First-principles data

1. Mo2SSe2Te, Sb substituting for Te in a sheet, 25% Sb: PBEsol (remark: doubtful: the moment doesn't fit the electron count, so bands are partly filled on this k-mesh) calculated widest gap near the Fermi level 1.004 eV, calculated gap between filled and empty levels 0.000 eV